Calculated properties

| formula | symmetry | theory | remark | result |
|---|---|---|---|---|
| TlZnRhI6 | P312 | PBEsol | doubtful | direction-averaged optical dielectric constant 7.731; polarization-averaged long-wavelength refractive index 2.780 |
| CaZnO2 | Pnma | PBEsol | - | direction-averaged optical dielectric constant 4.473; mean phonon thermal conductivity κph at a temperature of 300 K 3.127 W/(m K); orientation-averaged phonon thermal conductivity at 300 K for isotopically pure material 3.157 W/(m K); polarization-averaged long-wavelength refractive index 2.115 |
| SnGeCO6 | P312 | PBEsol | doubtful | direction-averaged optical dielectric constant 5.504; polarization-averaged long-wavelength refractive index 2.346 |
| orthorhombic disodium tetrachloromercurate | #65 | LDA | - | direction-averaged optical dielectric constant 3.170; polarization-averaged long-wavelength refractive index 1.781 |